Relaxed structures from a DFT study of Zr(NEtMe)4 adsorbed on Si(100)-(2×1), with one NH2 and one H on each dimer, and every NH2 on the same side of the row

They can include metastable forms and reference structures, such as a clean host or a free molecule. Learned potentials proposed many of the starting structures, and made any amorphous part.

A slab (H56N8Si112), relaxed in r2SCAN+rVV10 with the first 64 atoms held:
176
Lattice="15.3747 0 0 0 15.3747 0 0 0 28" pbc="T T F"
H 1.139 0 5.006
H 2.704 0 5.006
H 4.983 0 5.006
H 6.548 0 5.006
H 8.827 0 5.006
H 10.392 0 5.006
H 12.671 0 5.006
H 14.235 0 5.006
H 1.137 3.844 5
H 2.707 3.844 5
H 4.98 3.844 5
H 6.551 3.844 5
H 8.824 3.844 5
H 10.395 3.844 5
H 12.668 3.844 5
H 14.238 3.844 5
H 1.139 7.687 5.006
H 2.704 7.687 5.006
H 4.983 7.687 5.006
H 6.548 7.687 5.006
H 8.827 7.687 5.006
H 10.392 7.687 5.006
H 12.671 7.687 5.006
H 14.235 7.687 5.006
H 1.137 11.531 5
H 2.707 11.531 5
H 4.98 11.531 5
H 6.551 11.531 5
H 8.824 11.531 5
H 10.395 11.531 5
H 12.668 11.531 5
H 14.238 11.531 5
Si 0 0 5.928
Si 3.844 0 5.928
Si 7.687 0 5.928
Si 11.531 0 5.928
Si 0 3.844 5.928
Si 3.844 3.844 5.928
Si 7.687 3.844 5.928
Si 11.531 3.844 5.928
Si 0 7.687 5.928
Si 3.844 7.687 5.928
Si 7.687 7.687 5.928
Si 11.531 7.687 5.928
Si 0 11.531 5.928
Si 3.844 11.531 5.928
Si 7.687 11.531 5.928
Si 11.531 11.531 5.928
Si 0 1.922 7.287
Si 3.844 1.922 7.287
Si 7.687 1.922 7.287
Si 11.531 1.922 7.287
Si 0 5.766 7.287
Si 3.844 5.766 7.287
Si 7.687 5.766 7.287
Si 11.531 5.766 7.287
Si 0 9.609 7.287
Si 3.844 9.609 7.287
Si 7.687 9.609 7.287
Si 11.531 9.609 7.287
Si 0 13.453 7.287
Si 3.844 13.453 7.287
Si 7.687 13.453 7.287
Si 11.531 13.453 7.287
Si 1.922 1.954 8.644
Si 5.766 1.956 8.646
Si 9.609 1.956 8.645
Si 13.453 1.955 8.644
Si 1.922 5.735 8.643
Si 5.767 5.734 8.644
Si 9.608 5.734 8.644
Si 13.453 5.735 8.643
Si 1.922 9.641 8.645
Si 5.766 9.641 8.644
Si 9.609 9.643 8.645
Si 13.453 9.641 8.644
Si 1.921 13.418 8.642
Si 5.767 13.423 8.645
Si 9.608 13.424 8.645
Si 13.453 13.42 8.643
Si 5.77 0.003 9.924
Si 9.605 0.003 9.925
Si 13.455 -0.001 9.918
Si 1.922 7.687 9.921
Si 5.766 7.687 9.921
Si 9.609 7.688 9.921
Si 13.454 7.687 9.921
Si 1.921 15.371 9.916
Si 1.922 3.846 10.082
Si 5.77 3.845 10.085
Si 9.606 3.845 10.085
Si 13.454 3.846 10.082
Si 1.92 11.53 10.083
Si 5.765 11.532 10.081
Si 9.608 11.534 10.084
Si 13.452 11.53 10.081
Si 0.001 7.681 11.241
Si 3.844 7.68 11.239
Si 7.688 7.684 11.239
Si 11.532 7.683 11.238
Si 0.001 15.363 11.237
Si 3.843 15.362 11.233
Si 11.533 15.369 11.234
Si 7.687 0.01 11.253
Si 0.001 3.842 11.482
Si 3.845 3.842 11.479
Si 7.688 3.831 11.492
Si 11.53 3.839 11.478
Si 3.844 11.519 11.479
Si 7.686 11.524 11.483
Si 11.531 11.523 11.482
Si 15.371 11.521 11.482
Si 0.01 1.812 12.719
Si 3.838 1.811 12.71
Si 11.55 1.813 12.719
Si 0.003 5.865 12.733
Si 3.841 5.864 12.732
Si 7.686 5.865 12.727
Si 11.531 5.864 12.727
Si 0.021 9.498 12.73
Si 3.863 9.497 12.727
Si 7.707 9.5 12.731
Si 11.552 9.499 12.73
Si 0.001 13.546 12.727
Si 3.836 13.544 12.723
Si 7.687 13.553 12.728
Si 11.537 13.552 12.725
Si 7.69 1.817 12.766
Si 5.764 6.485 13.941
Si 9.607 6.485 13.94
Si 13.451 6.484 13.941
Si 1.921 14.181 13.932
Si 5.759 14.165 13.936
Si 9.612 14.168 13.937
Si 13.455 14.176 13.942
Si 1.927 1.238 13.964
Si 5.734 1.204 13.971
Si 9.647 1.207 13.971
Si 13.478 1.22 13.968
Si 1.921 6.483 13.951
Si 1.953 8.898 13.971
Si 5.793 8.901 13.971
Si 9.639 8.901 13.972
Si 13.483 8.9 13.972
H 5.768 5.95 15.341
H 9.609 5.949 15.339
H 13.449 5.948 15.341
H 1.924 13.64 15.33
H 5.762 13.638 15.341
H 9.613 13.638 15.341
H 13.451 13.64 15.341
H 1.922 5.957 15.35
N 1.942 1.988 15.523
N 5.522 1.745 15.621
N 9.85 1.747 15.621
N 13.624 1.815 15.601
N 2.089 9.473 15.613
N 5.919 9.473 15.614
N 9.77 9.47 15.615
N 13.612 9.47 15.615
H 13.884 2.79 15.69
H 6.175 10.446 15.725
H 10.032 10.441 15.73
H 13.877 10.439 15.732
H 2.316 10.453 15.722
H 5.482 2.745 15.771
H 9.984 2.741 15.757
H 1.129 1.855 16.11
H 2.796 1.899 16.059
H 12.831 1.633 16.205
H 1.313 9.247 16.225
H 5.124 9.275 16.21
H 8.981 9.269 16.217
H 12.822 9.269 16.217
H 6.106 1.325 16.331
H 9.195 1.404 16.31

The free adsorbate (C12H32N4Zr), relaxed in r2SCAN+rVV10:
49
C12H32N4Zr
Zr -0.244 -0.231 -0.299
C 3.7 -1.118 0.291
C 2.421 -1.92 0.061
N 1.459 -1.276 -0.814
C 1.845 -1.294 -2.211
H 4.227 -0.922 -0.644
H 3.465 -0.16 0.759
H 4.383 -1.661 0.948
H 1.945 -2.099 1.031
H 2.68 -2.913 -0.342
H 1.079 -0.808 -2.825
H 2.789 -0.766 -2.408
H 1.961 -2.323 -2.586
C 0.749 1.699 3.442
C -0.393 1.402 2.473
N -0.227 0.178 1.718
C -0.295 -1.025 2.524
H 1.702 1.742 2.91
H 0.829 0.931 4.213
H 0.589 2.655 3.943
H -1.341 1.367 3.038
H -0.49 2.229 1.762
H 0.577 -1.162 3.177
H -0.349 -1.915 1.88
H -1.195 -1.042 3.159
C 1.765 2.256 -0.659
C 0.516 2.57 -1.465
N -0.476 1.515 -1.398
C -1.622 1.829 -2.227
H 2.274 1.371 -1.047
H 1.525 2.073 0.394
H 2.467 3.09 -0.693
H 0.077 3.517 -1.106
H 0.802 2.755 -2.515
H -2.358 1.025 -2.19
H -1.334 1.97 -3.281
H -2.114 2.76 -1.905
C -3.428 -0.085 0.583
C -3.244 -1.226 -0.404
N -1.869 -1.401 -0.828
C -1.749 -2.52 -1.742
H -4.485 0.046 0.818
H -3.061 0.861 0.174
H -2.893 -0.277 1.514
H -3.88 -1.046 -1.289
H -3.624 -2.159 0.046
H -2.373 -2.379 -2.638
H -2.066 -3.465 -1.275
H -0.715 -2.647 -2.068
